Within hybrid DFT (HSE06), Pd on B's site in Al7BN8 [Cm] (an ordered alloy) is found to have a most positive thermodynamically stable charge state of 1 e and a lower end of the stable charge-state range of -3 e.
Co_i in MgAl2O4 spinel [Fd-3m] was studied in hybrid DFT (HSE06) (remark: a lower state may be missing; this method missed its lab check), where its most positive thermodynamically stable charge state equals 3 e and its lower end of the stable charge-state range equals -1 e.
Si_As in Al8 As7 Sb1 [F-43m] (an ordered alloy, on the 4b site with 4 Al neighbours at a mean 2.48 Å) was studied in r²SCAN with HSE06 band edges (remark: this method missed its lab check), where its most positive thermodynamically stable charge state equals 0.00 e and its lower end of the stable charge-state range equals -1 e.